Calculated properties

Crystal	Case	Method	Remark	Quadrupole coupling C_Q of ⁶⁷Zn [MHz]	Field-gradient asymmetry η
InGaZnO4 in a low-density amorphous state at 4.75 g/cm³	Zn atom (bonded to 4 O at 1.88 to 2.05 Å), quenched, defect-free, sample ID 4	r²SCAN	such values missed their lab check; a learned potential made the glass	-16.5	0.13